Within HSE06, Si on Hf's site next to Si on Hf's site in HfO2 (Pca21) (charge -1, spin 1/2, about C1 symmetry, nucleus: O with 1 Si at 1.67 Å and 2 Hf at 2.05 to 2.24 Å, 1.67 Å from the atom with the most spin) (remark: this charge is never the stable one; the electron may be partly the host's own) is found to have an oxygen-17 hyperfine interaction tensor eigenvalue closest to zero of -37.3 MHz, a ¹⁷O A-tensor eigenvalue of intermediate magnitude of -38.0 MHz, a largest-magnitude principal value of the ¹⁷O hyperfine tensor of -59.8 MHz and a core contribution to the ¹⁷O Fermi contact term of 4.90 MHz.
Within HSE06, interstitial tantalum in corundum (aluminum oxide) (charge +1, spin 1, about S6 symmetry, nucleus: O with 4 Al at 1.84 to 1.98 Å, 4.29 Å from the atom with the most spin, mean of 6 alike) is found to have an oxygen-17 hyperfine interaction tensor eigenvalue closest to zero of -0.53 MHz, a ¹⁷O A-tensor eigenvalue of intermediate magnitude of -0.60 MHz, a largest-magnitude principal value of the ¹⁷O hyperfine tensor of -1.22 MHz and a core contribution to the ¹⁷O Fermi contact term of 0.08 MHz.